At the rev-vdW-DF2 level, solid Ga(C9H22N3Si)(Me)2 (C9H22N3Si has SMILES [CH2-][Si](C)(C)C1N(C)CN(C)CN1C) (P21/c phase, molecular solid, 4 formula units in each primitive cell) shows an average Ga–C bond length of 2.001 Å, an average Ga–N bond length of 2.183 Å, a closest approach of hydrogen atoms in different molecules of 2.19 Å, a shortest intermolecular d(C···H) of 2.82 Å, a shortest intermolecular d(N···H) of 2.76 Å and a shortest intermolecular d(Ga···C) of 4.02 Å.